{"compound": "Hf2B2C", "space_group": "P6_3/mmc", "method": "r²SCAN", "bulk resistivity at room temperature [micro-ohm cm]": 9.2}
{"compound": "CsPt9AgGeAs2", "space_group": "Amm2", "method": "r²SCAN", "bulk resistivity at room temperature [micro-ohm cm]": 31.3}